First-principles data

Ni3Al (Pm-3m), randomly placed interstitial O atoms, 5.8 per 100 lattice sites, begun with parallel moments | DFT-PBEsol (remark: any ferromagnetism of this host is weak, and may not be real) | average local moment magnitude: 0.11 Bohr magnetons | largest absolute magnetic moment on any atom: 0.30 Bohr magnetons
Si3Ti5 (P6_3/mcm), randomly distributed Ti vacancies, defect site fraction 6.2/100 overall, 10% on Ti sites, spin-polarized with FM initial guess | DFT-PBEsol (remark: relaxed without spin) | average local moment magnitude: 0.00 Bohr magnetons | largest absolute magnetic moment on any atom: 0.05 Bohr magnetons
AlRu (Pm-3m), randomly distributed substitutional Ru on Al sites, defect site fraction 2.8/100 overall, 6% on Al sites, spin-polarized with FM initial guess | LDA on PBEsol geometries | average local moment magnitude: 0.03 Bohr magnetons | largest absolute magnetic moment on any atom: 1.14 Bohr magnetons